formula & measured & method & remark & magnetic moment [μ_B/atom] \\
\hline
hcp Er & saturation moment per atom 9 μB (observed saturation moment) & rVV10 & 4f moments left out & 0.00 \\
L21 Ni$_{2}$TiGa & - & B3LYP & - & 0.17 \\
AuCu3-type TmPt$_{3}$ & - & PBE+D3 & 4f moments left out & 0.00 \\
alpha-Ti$_{3}$SiC$_{2}$ & - & vdW-DF-cx & - & 0.00 \\